Simulation summary

Within PBEsol, IrBa$_2$O$_4$ [I4/mmm, No. 139] is found to have an average DOS within approximately ±0.4 eV of the Fermi level of 0.472 states/eV per atom.
Within PBEsol, the (001) facet of ZrOSe [P2$_1$3, No. 198] (8.7 Å film) is found to have a conduction band minimum below the vacuum level of 3.2 eV.
Within WC, the (111) facet of iron [Fm$\bar{3}$m, No. 225] (7.9 Å film) (remark: doubtful) is found to have an average DOS within approximately ±0.2 eV of the Fermi level of 2.340 states/eV per atom.
The (10$\bar{1}$0) facet of GaAl$_5$As$_6$ [P31m, No. 157] (18.2 Å film) was studied in PBEsol (remark: doubtful: it includes the strain energy of another functional's geometry), where its specific surface energy equals 0.7 J m-2.
Within r2SCAN+D3(BJ), an ultrathin sheet of PtHfS$_2$Se$_2$ [Pm, No. 6] (2 layers) is found to have a mean nearest-neighbour distance of 2.471 Å, a thickness t measured between outermost atomic centres of 9.197 Å and an average layer spacing d$_{avg}$ of 6.003 Å.
Experiment gives bulk Si (crystalline, Fd-3m) a band gap of 1.1 eV. Within HSE06@PBE, the (001) surface of diamond cubic Si [Fd-3m] (6.8 Å film, hydrogen-capped) is found to have a calculated energy gap of 2.4 eV.
The (010) facet of MoW$_2$Ge$_2$Si$_4$ [C2/m, No. 12] (6.9 Å film) was studied in r2SCAN, where its average DOS within approximately ±0.2 eV of the Fermi level equals 0.659 states/eV per atom.
Within PET-OMAD-S (machine-learned potential), a neutral Ti$_\text{Si}$ center (next to 5 Si, 2 Ta and 3 Ti) in Ta$_2$TiGe$_2$Si$_4$ [C2, No. 5] (27-atom cell, from the pure elements) is found to have a formation enthalpy of 0.9 eV.
Within PET-OMAD-S (machine-learned potential), the (10$\bar{1}$0) facet of InMg$_5$ [P$\bar{6}$2m, No. 189] (14.4 Å film) is found to have a specific surface energy of 0.7 J m-2.
Within PET-MAD-S 1.6 (machine-learned potential), Sr$_2$RbCsCl$_6$ [Amm2, No. 38] is found to have a Debye temperature from elastic constants of 176.4 K.
Within r2SCAN+D4, the (110) surface of 3C-SiC [F-43m] (9.3 Å film, hydrogen-capped) is found to have a conduction band minimum below the vacuum level of 2.9 eV.
The (11-20) surface of TaNbCN [R3m] (7.8 Å film) was studied in PET-OMAD-S (machine-learned potential), where its specific surface energy equals 3.0 J m-2.